Ga3As2Sb (Cm, #8), -0.8% axial strain in the [001] direction / DFT-PBE / lattice constant a 21.72 Å / lattice constant b 4.201 Å / lattice constant c 7.193 Å / density 5.149 g/cm³ / mean distance to the nearest neighbour 2.523 Å / shortest distance from Ga to its first shell of neighbours 2.471 Å
ordered WGe0.6Si1.4 (Fmm2, #42), (001) biaxial strain, ε = +0.75% / DFT-PBE / lattice constant a 4.653 Å / lattice constant b 23.26 Å / lattice constant c 7.968 Å / density 10.27 g/cm³ / mean distance to the nearest neighbour 2.621 Å / shortest distance from Ge to its first shell of neighbours 2.607 Å
Hf3ZrCN3 (R3m) / DFT-PBE / lattice constant a 3.240 Å / lattice constant c 31.75 Å / density 11.75 g/cm³ / mean distance to the nearest neighbour 2.269 Å / shortest distance from Zr to its first shell of neighbours 2.304 Å / longest distance from Zr to its first shell of neighbours 2.357 Å
Ga2B2N3As (Pmm2), at 1 GPa / rVV10 / lattice constant a 3.096 Å / lattice constant b 6.818 Å / lattice constant c 5.422 Å / density 4.034 g/cm³ / mean distance to the nearest neighbour 1.725 Å / shortest distance from B to its first shell of neighbours 1.482 Å
Co4Mn5Be3O16 (C2, #5) / PBE+U / lattice constant a 7.900 Å / lattice constant b 7.895 Å / lattice constant c 8.483 Å / β of the conventional cell 90.20 °
KO4Cl (F-43m, #216), under 4.5 GPa / DFT-PBE / lattice constant a 7.202 Å / density 2.463 g/cm³ / mean distance to the nearest neighbour 1.719 Å; vs observed: KO4Cl (cubic, F-43m) at ambient pressure: a = 7.47 Å (high-temperature phase above 299.5 C), density 2.177 g/cm³ (613 K, X-ray density, X-ray powder diffraction)
W2AlLiO8 (P2, #3), (100) biaxial strain, ε = -2.25% / DFT-PBE / lattice constant a 4.665 Å / lattice constant b 5.527 Å / lattice constant c 4.788 Å / density 7.123 g/cm³ / mean distance to the nearest neighbour 1.865 Å / shortest distance from O to its first shell of neighbours 1.811 Å
Bi3PbCo2 (Pnnm, #58) / DFT-PBE / lattice constant a 8.698 Å / lattice constant b 17.98 Å / lattice constant c 3.671 Å
L11 PtCu (R-3m) / DFT-PBE / lattice constant a 2.735 Å / lattice constant c 12.96 Å / density 15.34 g/cm³ / mean distance to the nearest neighbour 2.676 Å; vs observed: a = 2.7, c = 12.9 Å (L1_1 (rhombohedral, ordered)); PtCu (hongshiite, R-3m): density 15.75 g/cm³
HfCe3O8 (P4/mmm, #123), under 1.5 GPa / DFT-PBE / lattice constant a 3.776 Å / lattice constant c 10.75 Å / density 7.872 g/cm³ / mean distance to the nearest neighbour 2.302 Å / shortest distance from O to its first shell of neighbours 2.254 Å / longest distance from O to its first shell of neighbours 2.766 Å
MoSiC2 (P63mc, #186), under 5 GPa / DFT-PBEsol / lattice constant a 3.062 Å / lattice constant c 11.06 Å / density 5.474 g/cm³ / mean distance to the nearest neighbour 1.912 Å / mean distance from the Mo site to its 4 nearest neighbours 2.030 Å
Cr (Im-3m, #229) / DFT-PBEsol / lattice constant a 2.817 Å / density 7.725 g/cm³ / mean distance to the nearest neighbour 2.440 Å; vs observed: a = 2.885 Å (293 K, X-ray diffraction), density 7.2 g/cm³ (bcc, 293 K)